DFT results

DFT-r2SCAN run on underdense amorphous InGaZnO4 of density 4.75 g/cm³, O atom (bonded to 2 In and 2 Zn; 3.51 Å from the defect) at an O vacancy (charge 0; the missing O was bonded to 3 In and 1 Ga; nearest metals In at 2.0 Å, Ga at 2.0 Å, In at 2.2 Å, In at 2.5 Å and Zn at 3.5 Å) (remark: not checked against measurements; a learned potential made the glass; with the core hole its sign may differ) finished: initial-state chemical shift of the O 1s binding energy from its mean in the defect-free film = 0.46 eV, initial-state O 1s core-level shift (CLS) from the same atom's binding energy in the pristine structure = -0.06 eV